Calculations on HI on a NiSi(010) surface terminated by both Ni and Si atoms (indexed with b < a < c) with detailed balance with unit sticking on optB88-vdW//rev-vdW-DF2 (remark: the same calculation in rev-vdW-DF2 missed its lab check on binding energies) yield a lg(k_des/s⁻¹) at T = 200 °C of 10.5, a lg(k_des/s⁻¹) at T = 300 °C of 11.2 and a lg(k_des/s⁻¹) at T = 400 °C of 11.6.

With detailed balance with unit sticking on r2SCAN+rVV10//rev-vdW-DF2, we obtain for MoOBr₃ on the (110) surface of molybdenum (remark: the same calculation in rev-vdW-DF2 missed its lab check on binding energies) a lg(k_des/s⁻¹) at T = 200 °C of -48.5, a lg(k_des/s⁻¹) at T = 300 °C of -36.7 and a lg(k_des/s⁻¹) at T = 400 °C of -28.5.